Calculated properties

With r2SCAN+rVV10 with HSE06 band edges, we obtain for P63mc GaN(10-10) on I41/amd CaCrO4(110) a valence band discontinuity ΔEv (positive if higher in GaN) of 2.26 eV and a conduction band discontinuity ΔEc (positive if higher in GaN) of 1.90 eV. Calculations on OsW on amorphous Al2O3 with DFT-r2SCAN (remark: a learned potential made the glass; this method failed a lab check: effective work function on HfO₂) yield an effective work function of the metal on the dielectric of 4.275 eV. With r2SCAN+rVV10, we obtain for monoclinic Ba2ZnO3(001) covered by cubic BaMoO3(100) (remark: this method failed a lab check: work of separation) a work of separation W_sep of 2.36 J m⁻². With r2SCAN with HSE06 band edges, we obtain for GdB6 on InGaP2(001) (remark: this method failed its lab check; 4f levels left out) an electron injection barrier of 0.50 eV and a hole injection barrier of 1.23 eV. Calculations on Pmmn Cu3Al(021) on R3m Sb2TeSe2(0001) with r2SCAN+rVV10 yield a shortest nearest-neighbour distance across the interface of 2.52 Å. With r2SCAN with HSE06 band edges, we obtain for an Y/InGaP2(110) Schottky contact (remark: this method failed a lab check: a barrier's change between two contacts on one III–V crystal; this method failed a lab check: a barrier's change between two nitrides or other such compounds on Si or Ge) an electron injection barrier of 0.74 eV and a hole injection barrier of 0.99 eV. Calculations on a NbB2/4H-SiC(0001) Schottky contact with DFT-r2SCAN yield an interface energy E_int of 1.37 J m⁻². With r2SCAN+rVV10, we obtain for hexagonal InGaO3(10-12) covered by cubic LaSb(100) a shortest nearest-neighbour distance across the interface of 2.23 Å and a dipole potential step across the interface of -1.67 eV. Calculations on the monolayer PdS2/PdBi2 interface with r2SCAN+rVV10 with HSE06 band edges (remark: this method failed a lab check: a barrier's change between two contacts, against spectra) yield an electron injection barrier of 0.415 eV and a hole injection barrier of 1.822 eV. With r2SCAN+rVV10 with HSE06 band edges, we obtain for the orthorhombic Bi2Al4O9(100)/tetragonal BAsO4(100) interface a valence band discontinuity ΔEv (positive if higher in Bi2Al4O9) of 5.43 eV and a conduction band discontinuity ΔEc (positive if higher in Bi2Al4O9) of 2.54 eV. Calculations on trigonal Se(10-10) covered by cubic Mo(111) with r2SCAN+rVV10 (remark: this method failed a lab check: work of separation) yield a work of separation W_sep of 3.21 J m⁻². Calculations on YNi3 on AlN(000-1) with DFT-r2SCAN yield an interface energy E_int of 1.69 J m⁻². With HSE06 + spin-orbit coupling, we obtain for the junction between AlAs0.125Sb0.875 and CdSe grown on GaAs0.25Sb0.75(110) a valence band discontinuity ΔEv (positive if higher in AlAs0.125Sb0.875) of 1.189 eV, a computed band gap of AlAs0.125Sb0.875 of 1.217 eV and a computed band gap of CdSe of 1.356 eV. With r2SCAN+rVV10, we obtain for F-43m ZnTe(110) on Imma NiFe2O4(100) [spinel (110)] a work of separation W_sep of 1.11 J m⁻², a shortest nearest-neighbour distance across the interface of 1.97 Å and a dipole potential step across the interface of -0.26 eV. With HSE06 + spin-orbit coupling, we obtain for AlAs0.5P0.5/GaP on AlP(001) a conduction band discontinuity ΔEc (positive if higher in GaP) of 0.490 eV, a valence band discontinuity ΔEv (positive if higher in AlAs0.5P0.5) of -0.241 eV, a computed band gap of AlAs0.5P0.5 of 1.900 eV and a computed band gap of GaP of 2.149 eV. With HSE06 + spin-orbit coupling, we obtain for the junction between GaAs0.3125P0.6875 and GaAs0.125P0.875 grown on AlP(001) a conduction band discontinuity ΔEc (positive if higher in GaAs0.125P0.875) of -0.001 eV, a valence band discontinuity ΔEv (positive if higher in GaAs0.3125P0.6875) of 0.150 eV, a computed band gap of GaAs0.3125P0.6875 of 1.997 eV and a computed band gap of GaAs0.125P0.875 of 2.147 eV. Calculations on a CuAl2/α-Ga2O3(0001) Schottky contact with DFT-r2SCAN yield an interface energy E_int of -5.25 J m⁻². Calculations on the rhombohedral SrCeN2(10-14)/cubic C(100) interface with r2SCAN+rVV10 with HSE06 band edges yield a valence band discontinuity ΔEv (positive if higher in SrCeN2) of 0.93 eV and a conduction band discontinuity ΔEc (positive if higher in SrCeN2) of -2.40 eV. Calculations on tetragonal LaCuOS(101) covered by trigonal SrMg2Bi2(0001) with r2SCAN+rVV10 yield a work of separation W_sep of 0.98 J m⁻², a shortest nearest-neighbour distance across the interface of 1.99 Å and a dipole potential step across the interface of -0.07 eV. With DFT-r2SCAN, we obtain for the Y0.7Mg0.3O1.35/GaN insulator-semiconductor interface (remark: a learned potential made the glass) a mass density of the insulator of 4.523 g cm⁻³ and an electronic contribution to the insulator's dielectric constant of 3.577. Calculations on W(110) in contact with VC(110) (rock salt type) with r2SCAN+rVV10 yield an equilibrium interfacial distance d0 of 1.52 Å. With r2SCAN+rVV10, we obtain for Ag(111) on Hf-ended SrHfO3(010) (orthorhombic perovskite structure) an equilibrium interfacial distance d0 of 2.46 Å. With r2SCAN+rVV10, we obtain for orthorhombic TiB(210) covered by tetragonal MoO2(100) a work of separation W_sep of 3.14 J m⁻², a shortest nearest-neighbour distance across the interface of 1.43 Å and a ΔΦ (MoO2 relative to TiB) of 1.94 eV. Calculations on the junction between MgS0.5Se0.5 and Hg0.125Mg0.875Se grown on InP(001) with HSE06 + spin-orbit coupling yield a conduction band discontinuity ΔEc (positive if higher in Hg0.125Mg0.875Se) of -0.682 eV, a valence band discontinuity ΔEv (positive if higher in MgS0.5Se0.5) of -0.476 eV, a computed band gap of MgS0.5Se0.5 of 3.788 eV and a computed band gap of Hg0.125Mg0.875Se of 2.630 eV.